Calculated properties

Si(100)-(2×1), with one H on each dimer atom, then modified (H replaced by Cl: 1.7 per nm²), recoil ejection of Cl from the surface, kick along the outward normal to the Cl atom, which has 1 Cl-Si bond to the surface and is outermost, 1.18 nm² cell at 0 K, one trajectory after a recoil of 5.013 eV; r²SCAN molecular dynamics; m(Cl) within the atomic spheres at t = 10.18 fs: 0.00 μ_B; m(Cl) within the atomic spheres at t = 22.52 fs: 0.00 μ_B; m(Cl) within the atomic spheres at t = 35.72 fs: 0.00 μ_B; m(Cl) within the atomic spheres at t = 55.52 fs: 0.35 μ_B; m(Cl) within the atomic spheres at t = 77.52 fs: 0.46 μ_B